Task: estimate the r²SCAN on r²SCAN+rVV10 geometries result for a surface Zr atom (bonded to 6 O, and to C of the adsorbate; 1.6 Å below the adsorbate-free surface's top heavy atom) beside intact adsorbed pyrrole on hydroxylated monoclinic ZrO2 (-111) facet with 4.5 μ-OH groups per nm² (adsorbed at a surface density of 0.75 × 10¹⁴ per cm²).
Answer: Bader charge on Zr in the ground state 2.62 e and Zr Bader charge (core-hole state, incl. hole charge) 2.66 e